Calculations on a vacant N site near the interface of Si3N4 on both polar faces of Al0.25Ga0.75N (N-face (000-1) Al0.25Ga0.75N/a-Si3N4 interface 2, site 5.3 Å into the Si3N4, bonded to 3 Si) with r2SCAN (remark: one site in one model; a metastable level in HSE06; includes a wider rearrangement of the stack; not converged with the cell's size; the same calculation in HSE06 missed its lab check) yield an ε(+3/+2) − E_VBM, Al0.25Ga0.75N of 1.49 eV. Calculations on InGaZnO4 (R3m) with W on 6.25% of the In sites (7.7×10²⁰ cm⁻³) (crystal with Ga and Zn in separate layers, periodic array of neutral dopants, at the undoped r2SCAN lattice, site symmetry 3m, no spin-orbit coupling) with r2SCAN (remark: not checked against measurements; dopant states pin the Fermi level, so the carrier count is an estimate) yield a majority-spin energy shift due to doping of the lowest-lying state of the split conduction band bottom of -0.019 eV, a majority-spin spectral weight of the lowest CBM sublevel of 91 %, a doping-induced shift of the second-lowest sublevel of the split conduction band edge (majority spin) of 0.425 eV and a spectral weight of the second-lowest level into which the conduction band edge splits (majority spin) of 8 %.